We ran PBEsol+D3 on CsBe4As3 (P4/mmm) (+3% uniaxial strain along [001], other dimensions held) and found that its conduction-band effective mass is 0.36 m0.
We ran GGA-PBEsol on AlFe3Mn4 (Immm) (remark: doubtful) and found that its magnetic moment is 0.87 μB per atom.
We ran PET-OMat-S (machine-learned potential) on B4N3P (Amm2) and found that its formation energy is -0.59 eV atom⁻¹.
We ran DFT-LDA on Pt2W2S3Se5 (Pm) and found that its atomic volume is 18.9 Å3/atom.